Simulation summary

Within r²SCAN, Ca2PtCu3Sn4 [P-4m2] is found to have an abs. cross section per particle volume (small sphere in water, 400–700 nm) of 24 μm²/μm³ and an abs. cross section per particle volume (small sphere in water, 700–1350 nm) of 4.7 μm²/μm³.

ScZr2TiO [P4/mmm] was studied in r²SCAN, where its abs. cross section per particle volume (small sphere in water, 400–700 nm) equals 17 μm²/μm³ and its abs. cross section per particle volume (small sphere in water, 700–1350 nm) equals 5.2 μm²/μm³.